Computed values

Hf2ZrTiS4Se4 [P1] by r2SCAN+rVV10 → hole effective mass (harmonic mean over directions) 0.279 m₀
NaY2AgSe4 [P2/m, monoclinic], [010] axis strained uniaxially by -1% by r2SCAN → min. optical phonon freq. at Γ (imag. as negative) 24.01 cm^-1
ScTaO4 [P2_1/c, monoclinic] by PBEsol → hole effective mass (harmonic mean over directions) 2.722 m₀, isotropic shear modulus μ (Hill approximation) 101.3 GPa, Young's modulus (Voigt–Reuss–Hill average) 261.3 GPa, Poisson's ratio (Hill) 0.290, vL (polycrystal) 7.094 km/s, transverse wave speed cT in a polycrystalline solid 3.857 km/s
RbIBr2 [R-3m, rhombohedral] by LDA → hole effective mass (harmonic mean over directions) 1.561 m₀, single-crystal elastic constant C11 12.03 GPa, single-crystal elastic constant C12 11.83 GPa, single-crystal elastic constant C13 12.06 GPa, single-crystal elastic constant C33 21.25 GPa